DFT results

| Crystal | Case | Theory | Remark | Initial-state O 1s binding-energy shift (relative to its element's mean in the defect-free film) [eV] | Initial-state O 1s binding-energy shift (relative to the same atom without the defect) [eV] |
|---|---|---|---|---|---|
| amorphous InZnO_x (In/Zn = 1/2) | O atom (bonded to 1 In and 3 Zn; 3.28 Å from the defect) at an O vacancy with two H 4.1 and 4.2 Å away (charge 0; as two H on metals; the missing O was bonded to 4 In; the metals nearest to the vacant site are In at 2.3 Å, In at 2.6 Å, In at 2.6 Å, In at 2.8 Å and Zn at 3.0 Å) | r²SCAN | not checked against measurements; a learned potential made the glass; with the core hole its sign may differ | 0.32 | 0.00 |
| amorphous In-Ga-Zn oxide (In:Ga:Zn = 1:4:1) | O atom (bonded to 2 Ga and 1 Zn; 3.97 Å from the defect) at an O vacancy (charge 0; the missing O was bonded to 3 Ga; nearest metals Ga at 1.4 Å, Ga at 1.7 Å, Ga at 2.4 Å, Ga at 3.5 Å and In at 3.6 Å) | r²SCAN | not checked against measurements; a learned potential made the glass; with the core hole its sign may differ | 0.13 | 0.10 |
| a-In–Ga–Zn–O with cation ratio In:Ga:Zn = 2:3:1 | O atom (bonded to 2 Ga and 1 Zn; 3.95 Å from the defect) at an O vacancy (charge +2; the missing O was bonded to 1 In, 1 Ga and 1 Zn; nearest metals Zn at 1.7 Å, Ga at 1.9 Å, In at 2.3 Å, Ga at 3.5 Å and Ga at 3.8 Å) | r²SCAN | not checked against measurements; a learned potential made the glass; without the cell's charged background, about 0.2 eV higher per unit of positive charge; with the core hole its sign may differ | 0.40 | 0.18 |